compound, space group, system, method, mean transverse strain [%]
trigonal Cd2Hg4STe5, P3m1, +1% uniaxial strain along [1-100], DFT (r2SCAN), -0.368